{"formula": "Au3CuSc4", "sg": "Im-3m, cubic", "xc": "rSCAN", "remark": "doubtful: it includes the strain energy of another functional's geometry", "E_mix (ref. ScAu and ScCu, both Pm-3m) [meV/atom]": -1.137}